DFT results

## amorphous SiO₂ surface bearing 4.1 OH per square nanometer, etch step (*O)3SiF + CF2(g) → (*O)2SiF-CF2-*O (CF2 inserting into the Si-O back bond), at a site with one Si that starts bonded to F at 1.56, O at 1.61, O at 1.62 and O at 1.63 Å, whose 1.61 Å bond breaks, 1.45 nm² cell
HSE06-D3(BJ)//r²SCAN+rVV10 results
remark: r2SCAN+rVV10 missed its lab check on barriers; one patch of a glass that a learned potential made; one site of one small amorphous model; the surface is metastable, as it has a lower form
reaction barrier measured from the adsorbed initial state: 0.58 eV
transition-state energy minus the sum of the isolated reactant energies: 0.21 eV
reverse activation energy: 0.90 eV

## Si(100)-(2×1) surface with every surface dimer terminated by one H per atom, etch step (*Ge)(*Si)(*SiH)SiF + HF(g) + H2O(g) → (*Ge)(*SiH)SiF2 + *SiH + H2O(g) (HF breaking the Si-Si back bond, with H2O as the proton's relay; Ge in place of one of the site's Si neighbours), 1.18 nm² cell
ωB97M-V//r²SCAN+rVV10 results
remark: r2SCAN+rVV10 missed its lab check on barriers; a higher saddle may lie on the way; the saddle covers only a later part of the step
reaction barrier with respect to the adsorbed reactant: 1.40 eV
relative energy of the transition state, with the separated reactants as zero: 0.56 eV

## H-covered Si(001)-(2×1) with rebonded SB step edges, apart from the reacting sites, reaction Br* + H* → HBr(g) (recombinative desorption) at the two atoms of the upper terrace's last dimer (Ge-Br and Ge-H), 4.73 nm² cell
RPBE//r²SCAN+rVV10 results
remark: r2SCAN+rVV10 missed its lab check on barriers; a lower path may exist; the saddle may be that of another motion
activation energy: 1.73 eV
reverse barrier from the adsorbed products: 0.00 eV
maximum uphill energy along the full pathway through desorption, from any state to any later one: 1.73 eV

## β-Si3N4(0001) with 6.0 NH2 and 6.0 NH per nm², reaction N-SiCl3* + N2H4 → N-SiCl2(NHNH2)* + HCl (co-reactant's ligand exchange; following N-H* + SiCl4 → N-SiCl3* + HCl; the grafted Si is bonded to one NH of the surface), 1.50 nm² cell
HSE06-D3(BJ)//r²SCAN+rVV10 results
remark: r2SCAN+rVV10 missed its lab check on barriers
activation energy with respect to the adsorbed reactant: 0.72 eV
ΔE‡ measured from the infinitely separated reactants: 0.08 eV